Within r2SCAN+rVV10, In3Lu2P5 [P3m1, no. 156] (nonmagnetic calculation) is found to have a formation enthalpy of -0.69 eV per atom.
AgF4Na [I4/mcm, no. 140] was studied in DFT-r2SCAN, where its formation enthalpy equals -1.91 eV per atom.